Q: What does ωB97M-V/C-PCM//B3LYP-D4 give for Zr–N bond breaking by HF2⁻(aq) in the ZrF3-NH2 cluster model of an oxidized Zr nitride surface (extra explicit waters: 3, etchant: 1 M, path: new group binds to the metal first) (remark: this method missed its lab check; the metal has fewer neighbors than in many solids, so may react far more easily than its film; the metal may hold too few waters; ωB97M-V's barriers on metals are below measured ones)?
A: The activation free energy at 25 °C (largest rise from the reactants or any earlier minimum) is 37.3 kJ mol⁻¹ and the log10(k_Eyring/s⁻¹) per bond at 25 °C with 1 mol/L etchant is 6.3.

Q: What does LC-ωPBE-D3(BJ)/SMD//B3LYP-D4 give for the Ge-Ge bond-breaking attack of NH2O⁻(aq) on the Ge(OH)3-GeH3 cluster model of germanium (microsolvated by 3 extra waters, 1 mol/L etchant, associative route) (remark: this method missed its lab check; ωB97M-V's barriers for Ge and SiGe are far above those from measured etch rates)?
A: The activation free energy at 25 °C (largest rise from the reactants or any earlier minimum) is 97.3 kJ mol⁻¹ and the log10(k_Eyring/s⁻¹) per bond at 25 °C with 1 mol/L etchant is -4.3.

Task: estimate the ωB97M-V/C-PCM//B3LYP-D4 result for aqueous Si–Si bond cleavage in SiH2F-SiH3 (a cluster model of silicon) by H2O with the assistance of NH3 (microsolvated by 3 extra waters, 1 mol/L etchant, associative route) (remark: this method missed its lab check).
Answer: activation free energy at 25 °C (largest rise from the reactants or any earlier minimum) 43.8 kJ mol⁻¹ and log10(k_Eyring/s⁻¹) per bond at 25 °C with 1 mol/L etchant 5.1

Q: What does DLPNO-CCSD(T)/CBS//B3LYP-D4 plus ωB97M-V/SMD solvation give for Al–N bond cleavage by aqueous HF in [Al(OH)3–NH2]⁻ (a cluster model of AlN in alkaline solution) (extra explicit waters: 3, etchant: 1 M, path: new group binds to the metal first) (remark: this method missed its lab check; the metal has fewer neighbors than in many solids, so may react far more easily than its film; the metal may hold too few waters; ωB97M-V's barriers on metals are below measured ones)?
A: The activation free energy at 25 °C (largest rise from the reactants or any earlier minimum) is 15.8 kJ mol⁻¹ and the log10(k_Eyring/s⁻¹) per bond at 25 °C with 1 mol/L etchant is 10.0.

Q: What does r2SCAN-D4/SMD//B3LYP-D4 give for the aqueous cleavage of the Si-H bond of Si(OH)-H on an edge of a ten-atom cage cut from silicon and capped with H, as on a (100) face (a cluster model of silicon) by HF2⁻ with NH4⁺ (3 extra explicit H2O, [preassociated etchant] = 1 M, direct route, no adduct) (remark: this method missed its lab check)?
A: The activation free energy at 25 °C (largest rise from the reactants or any earlier minimum) is 78.7 kJ mol⁻¹ and the log10 of the reaction rate per bond in 1/s from the Eyring equation at 25 °C with the preassociated etchant complex at 1 M is -1.0.

Task: estimate the r2SCAN-D4/SMD//B3LYP-D4 result for the wet-etch step in which aqueous OH⁻ breaks the Si-O bond of the SiO2 cluster model Si(OSiH3)F2-OSiH3 (6 additional explicit waters, etchant concentration 1 mol/L, associative mechanism, alternative to the lowest-energy path located) (remark: this method missed its lab check).
Answer: activation free energy at 25 °C (largest rise from the reactants or any earlier minimum) 59.6 kJ mol⁻¹

Q: What does ωB97M-V/C-PCM//B3LYP-D4 give for the aqueous cleavage of the Si-As bond of SiH2(OH)-AsH2 (a cluster model of arsenic-doped silicon) by water (helped by NH3) (microsolvated by 3 extra waters, 1 mol/L etchant, associative route) (remark: this method missed its lab check)?
A: The activation free energy at 25 °C (largest rise from the reactants or any earlier minimum) is 54.1 kJ mol⁻¹ and the log10(k_Eyring/s⁻¹) per bond at 25 °C with 1 mol/L etchant is 3.3.

Task: estimate the ωB97M-V/C-PCM//B3LYP-D4 result for the oxidative attack of H2O2 together with HF on the Si–Si bond of the silicon model cluster SiH2(OH)-SiH3 in water (multi-step oxidation pathway, 3 extra explicit waters, 1 mol L⁻¹ pre-associated etchant) (remark: this method missed its lab check).
Answer: activation free energy at 25 °C (largest rise from the reactants or any earlier minimum) 106.0 kJ mol⁻¹ and log10 of the reaction rate per bond in 1/s from the Eyring equation at 25 °C with the preassociated etchant complex at 1 M -5.8

Task: estimate the PBE0-D3(BJ)/SMD//B3LYP-D4 result for the Si(NH2)(OH)2-NHSiH3 + NH4⁺/HF2⁻ reaction in water (Si–N cleavage, silicon nitride cluster model) (3 more waters included explicitly, 1 mol dm⁻³ etchant with its components already associated, proceeds associatively, not by the lowest path found) (remark: this method missed its lab check; ωB97M-V's Si-N barriers are far below those from measured etch rates).
Answer: activation free energy at 25 °C (largest rise from the reactants or any earlier minimum) 59.2 kJ mol⁻¹

Q: What does r2SCAN-D4/SMD//B3LYP-D4 give for scission of the Ge–O linkage in Ge(GeH3)(OH)2–OGeH3 (cluster representing the native oxide on Ge) by the HF2⁻ anion in water (microsolvated by 3 extra waters, 1 mol/L etchant, associative route) (remark: this method missed its lab check)?
A: The activation free energy at 25 °C (largest rise from the reactants or any earlier minimum) is 34.2 kJ mol⁻¹ and the log10(k_Eyring/s⁻¹) per bond at 25 °C with 1 mol/L etchant is 6.8.

Task: estimate the LC-ωPBE-D3(BJ)/SMD//B3LYP-D4 result for Si–Si bond cleavage in the silicon cluster model Si(OH)3-Si(OH)3 by HF2⁻ in aqueous solution (microsolvated by 3 extra waters, 1 mol/L etchant, associative route) (remark: this method missed its lab check).
Answer: activation free energy at 25 °C (largest rise from the reactants or any earlier minimum) 93.8 kJ mol⁻¹ and log10(k_Eyring/s⁻¹) per bond at 25 °C with 1 mol/L etchant -3.6

Q: What does ωB97M-V/SMD//B3LYP-D4 give for the aqueous oxidation of the Si-H bond of Si(GeH3)3-H (a cluster model of SiGe) by peracetic acid (3 further explicit waters, etchant at 1 mol/L, an alternative to the lowest path found, multistep oxidation) (remark: this method missed its lab check)?
A: The activation free energy at 25 °C (largest rise from the reactants or any earlier minimum) is 145.5 kJ mol⁻¹.

Task: estimate the r2SCAN-D4/SMD//B3LYP-D4 result for the aqueous cleavage of the Si-O bond of Si(OSiH3)F2-OSiH3 (a cluster model of SiO2) by HF2⁻ (2 further explicit waters, etchant at 1 mol/L, an alternative to the lowest path found, associative path) (remark: this method missed its lab check).
Answer: activation free energy at 25 °C (largest rise from the reactants or any earlier minimum) 21.3 kJ mol⁻¹

Task: estimate the r2SCAN-D4/SMD//B3LYP-D4 result for the aqueous oxidation of the Si-H bond of Si(SiH3)(OH)2-H (a cluster model of silicon) by peracetic acid with HF (3 further explicit waters, etchant at 1 mol/L, its parts already together, multistep oxidation) (remark: this method missed its lab check).
Answer: activation free energy at 25 °C (largest rise from the reactants or any earlier minimum) 49.0 kJ mol⁻¹ and log10 of the reaction rate per bond in 1/s from the Eyring equation at 25 °C with the preassociated etchant complex at 1 M 4.2

Q: What does PBE0-D3(BJ)/SMD//B3LYP-D4 give for the aqueous cleavage of the Hf-O bond of Hf(OH)3-OHf(OH)3 (a cluster model of HfO2) by HF2⁻ with NH4⁺ (3 further explicit waters, etchant at 1 mol/L, its parts already together, an alternative to the lowest path found, a path on which the metal first binds the new group) (remark: this method missed its lab check; the metal has fewer neighbors than in many solids, so may react far more easily than its film; the metal may hold too few waters; ωB97M-V's barriers on metals are below measured ones; forms with a further bridge, which can be much lower, were left out)?
A: The activation free energy at 25 °C (largest rise from the reactants or any earlier minimum) is 50.9 kJ mol⁻¹.

Q: What does PBE0-D3(BJ)/SMD//B3LYP-D4 give for H3O⁺-assisted hydrolysis of Si(OH)3–OSi(OSiH3)3 (a cluster mimicking SiO2) at the Si–O bond in water (microsolvated by 3 extra waters, 1 mol/L etchant, associative route) (remark: this method missed its lab check; probably too high, as the hydronium must stay beside the bond)?
A: The activation free energy at 25 °C (largest rise from the reactants or any earlier minimum) is 88.3 kJ mol⁻¹ and the log10(k_Eyring/s⁻¹) per bond at 25 °C with 1 mol/L etchant is -2.7.